We ran HSE06 on a zinc divacancy (V_{Zn}–V_{Zn}) in ZnGaInO4 [P2/m] (Ga and Zn ordered in rows, charge -1, spin 1/2, about C1 symmetry, nucleus: O with 1 O at 1.31 Å and 1 Ga at 2.00 Å, 1.31 Å from the atom with the most spin) and found that its isotropic ¹⁷O hyperfine coupling a is -44.1 MHz, its axial ¹⁷O hyperfine coupling b (A∥ = a + 2b) is -82.0 MHz, its quadrupole coupling eQVzz/h of ¹⁷O is -13.7 MHz, its field-gradient asymmetry η is 0.83, its net spin on the atom (in its Voronoi cell) is 0.469 electrons and its net s spin on the atom (in its PAW sphere) is 0.008 electrons. We ran r2SCAN ΔSCF on r2SCAN+rVV10 geometries on a Hf atom (in C9H24HfN3; bonded to 3 N, and to O of the surface) of the adsorbed product of the step O-H* + Hf(NEtMe)4 → O-Hf(NEtMe)3* + HNEtMe on Ge(100)-(2×1), with one OH and one H on each dimer, and every OH on the same side of the row (coverage 0.78 per nm²) (remark: not checked against measurements; the product may have lower forms; less sure for a transition metal in a compound) and found that its core-level Hf 4f7/2 binding-energy shift (relative to Hf bonded to 4 N in gaseous Hf(NEtMe)4) is -0.18 eV, its initial-state part of the Hf 4f7/2 shift (relative to Hf bonded to 4 N in gaseous Hf(NEtMe)4) is 0.84 eV and its final-state (screening) part of the Hf 4f7/2 shift (relative to Hf bonded to 4 N in gaseous Hf(NEtMe)4) is -1.02 eV. We ran ωB97M-V/C-PCM//B3LYP-D4 on the breaking of the Ge-O bond in Ge(OH)3-OH with HF2⁻ as the aqueous etching species (3 extra explicit H2O, [etchant] = 1 M, associative pathway) (remark: this method missed its lab check) and found that its Gibbs energy barrier at 25 °C (largest rise from the reactants or any minimum reached first) is 18.9 kJ/mol and its log10 of the Eyring rate per bond in s⁻¹ (25 °C, 1 mol/L of etchant) is 9.5. We ran ωB97M(2)//PBE0-D3(BJ) on the gas-phase reaction ZrF4 + H2S → ZrF3(SH) + HF (remark: not checked against measurements; the saddle lies below the separated products; the barrier from the reactants' complex may be much higher) and found that its activation enthalpy at 298 K (one step, from separated reactants) is 56.2 kJ/mol. We ran binary-encounter-Bethe (BEB) theory on Hartree-Fock orbitals with an ωB97M-V threshold on gaseous GeCl3(Me-amd) (name: trichloro(N,N'-dimethylacetamidinato)germane) (remark: not checked against measurements) and found that its peak total electron-impact ionization cross section is 25.2 Å² and its electron energy at the peak of the ionization cross section is 74 eV. We ran HSE06-D3(BJ)//r2SCAN+rVV10 on the etch step (*Si)2(*SiCl)SiCl + HCl(g) → (*Si)(*SiCl)SiCl2 + *SiH (HCl breaking the Si-Si back bond) on Si(100)-(2×1):Cl with one Cl on each dimer atom (lateral cell area of 1.18 nm²) (remark: r2SCAN+rVV10 missed its lab check on barriers) and found that its activation barrier (from the adsorbed state) is 1.71 eV, its transition-state energy (relative to the separated reactants) is 1.54 eV, its reverse barrier is 1.34 eV and its overall barrier (largest rise from any state to a later one) is 1.71 eV. When a top Al atom (originally bonded to 4 F and 2 O) carrying 1 Cl (the surface has 1 F fewer) on amorphous AlOF (a-AlOF) (with surface reconstruction, 1.39 nm² surface cell) is calculated with r2SCAN+rVV10 (remark: one site of one small amorphous model), the Bader charge of the Al atom is 2.60 e, the outward displacement of the Al atom is 0.01 Å, the length of the Al atom's shortest bond to the surface is 1.83 Å and the number of the Al atom's remaining bonds to the surface is 5. When an O atom (of a hydroxyl; neighbours Zn at 2.07 Å (which has 4 O), In at 2.12 Å (5 O); H at 0.981 Å; 0.98 Å from the defect) at interstitial H (charge +1; as a hydroxyl; nearest metals Zn at 2.4 Å, In at 2.7 Å, In at 2.7 Å, In at 2.7 Å and Ga at 3.4 Å) in amorphous 3:1:2 indium-gallium-zinc oxide is calculated with HSE06 on r2SCAN geometries (remark: such values missed their lab check; a learned potential made the glass), the quadrupole coupling C_Q of ¹⁷O is 6.37 MHz and the field-gradient asymmetry η is 0.72. We ran r2SCAN on Y-substituted polar orthorhombic Hf0.5Zr0.5O2 with Y on 6.25% of cation sites and 1.56% of the O sites vacant to compensate it ((111) layer biaxially strained by 0%, one Hf15Zr15Y2O63 quasirandom cell, no configurational averaging) (remark: not checked against measurements) and found that its computed band gap (counting any defect levels) is 3.9 eV. We ran ωB97M-V//PBE0-D3(BJ) on the gas-phase reaction WOCl4 + H2O → WOCl3(OH) + HCl (remark: not checked against measurements; the barrier from the reactants' complex may be much higher) and found that its activation enthalpy at 298 K (one step, from separated reactants) is 17.2 kJ/mol, its Gibbs energy of activation at 298 K and 1 bar (one step, from separated reactants) is 60 kJ/mol, its Gibbs energy of activation at 500 K and 1 bar (one step, from separated reactants) is 89 kJ/mol and its Gibbs energy of activation at 700 K and 1 bar (one step, from separated reactants) is 118 kJ/mol. We ran PBEsol on perovskite CaTiO3 with 1 Mg for Ca in 8 formula units (stress-free, space group Pm, pseudocubic axes a ≤ b ≤ c) (remark: not checked against measurements) and found that its lattice constant a is 3.782 Å, its lattice constant b is 3.787 Å, its lattice constant c is 3.807 Å, its volume per formula unit is 54.51 Å³, its mean bond angle at the anions that join octahedra is 151.4 degrees and its largest deviation of a cell angle from 90° is 1.2 degrees. When a pair of neutral Mn and Te atoms in vacuum (lowest electronic state found, relative to the separated-atom limit) is calculated with scalar-relativistic r2SCAN (remark: not checked against measurements), the interaction energy (2.2 Å apart) is -2.411 eV. When the gas-phase electron-impact dissociative ionization e + C2H4 → CH2⁺ + CH2 + 2e (parent molecule: ethylene) is calculated with ωB97M-V//ωB97X-D3(BJ), the thermochemical threshold energy at 0 K is 17.73 eV. When an O atom (bonded to 1 In and 2 Ga; 1.71 Å from the defect) at an O vacancy holding two H (charge +2; as one H on metal and a hydroxyl; the missing O was bonded to 3 Ga; nearest metals Ga at 1.8 Å, Ga at 2.4 Å, Ga at 2.8 Å, Ga at 2.9 Å and Ga at 3.1 Å) in amorphous 1:4:1 indium-gallium-zinc oxide is calculated with LAK on r2SCAN geometries (remark: such values missed their lab check; a learned potential made the glass), the quadrupole coupling C_Q of ¹⁷O is -5.33 MHz. When dissolved Mo in TiSi2 [Fddd] (rich limits from the elemental reference phases or the onset of spontaneous vacancy formation, neglecting secondary compound phases) is calculated with r2SCAN (remark: not checked against measurements), the equilibrium activation energy of diffusion as an interstitial, from its most stable site (Ti-rich) is 3.80 eV and the equilibrium activation energy of diffusion as an interstitial, from its most stable site (Si-rich) is 5.39 eV. We ran TASK on an S vacancy with added 2 F near the interface of amorphous SiO2 on monolayer MoS2 (1.5 Å into the monolayer MoS2 from interface 1) (remark: one site in one model; one charge is only metastable; the defect moves or rebonds away from this site; includes a wider rearrangement of the stack; the same calculation in HSE06 missed its lab check) and found that its transition level above valence band of monolayer MoS2 (-1/-2) is 2.03 eV. We ran HSE06 on r2SCAN+rVV10 geometries on o-HfO2 (Pca2₁, polar) ((001)-oriented film at 0% biaxial strain, lowest unconstrained polarization-switching path found for 32 formula units) (remark: not checked against measurements) and found that its switching barrier is 40.7 meV per formula unit. When a single Mo adatom on W(110) with Pb in a quarter of its top layer is calculated with transition-state theory on RPBE with r2SCAN+rVV10's prefactor (remark: not checked against measurements; the adatom is metastable, as it's lower once it enters or rearranges the surface; the added element's arrangement is assumed), the rate per path of hopping in the easiest direction (25 °C) is 2.5e-16 s⁻¹, the rate per path of hopping in the easiest direction (100 °C) is 1.4e-10 s⁻¹, the rate per path of hopping in the easiest direction (250 °C) is 0.00046 s⁻¹ and the rate per path of hopping in the easiest direction (400 °C) is 1.9 s⁻¹. When rhenium on the silicon site (Re_{Si}) in α-quartz SiO2 is calculated with HSE06, the distance from the Re atom to its nearest neighbour, O (charge -1) is 1.92 Å, the displacement of the Re atom from the lattice site (charge -1) is 0.17 Å, the distance from the Re atom to its nearest neighbour, O (charge -2) is 1.85 Å, the displacement of the Re atom from the lattice site (charge -2) is 0.72 Å, the distance from the Re atom to its nearest neighbour, O (charge -3) is 1.93 Å and the displacement of the Re atom from the lattice site (charge -3) is 0.77 Å. When gaseous Cr(CO)2 (name: dicarbonylchromium) is calculated with ωB97M-V//ωB97X-D3(BJ) (remark: not checked against measurements; spin-contaminated; a ground state's spin is unsure), the adiabatic electron affinity is 0.82 eV. We ran B2GP-PLYP-D3(BJ)//ωB97X-D3(BJ) on gaseous BH3(PH3) (name: trihydrido(phosphine)boron) (remark: not checked against measurements; the ion is at best metastable) and found that its anion vertical detachment energy (the anion is in loosely held pieces) is 2.53 eV. When the aqueous cleavage of the Si-O bond of Si(OH)3-OH by F⁻ with NH4⁺ (3 further explicit waters, etchant at 1 mol/L, its parts already together, associative path) is calculated with PBE0-D3(BJ)/SMD//B3LYP-D4 (remark: this method missed its lab check; the change with temperature is unreliable), the log10 of the Eyring rate per bond in s⁻¹ (80 °C, 1 mol/L of preassociated etchant) is 3.0. We ran r2SCAN+rVV10 on the etch reaction SnF4(s) + 3 Hacac(g) → SnF(acac)3(g) + 3 HF(g) of bulk solid SnF4 [I4/mmm] and found that its overall reaction energy per atom removed is 1.77 eV. We ran HSE06 at r2SCAN's lattice on nitrogen on the oxygen site (N_{O}) in monoclinic Ga2O3 (charge +2, at a 3-fold site of O, C1 symmetry, local vibrational mode: the only one, mainly a stretch of O-N) (remark: its lab check passed, but had no case like this) and found that its harmonic wavenumber is 1175 cm-1.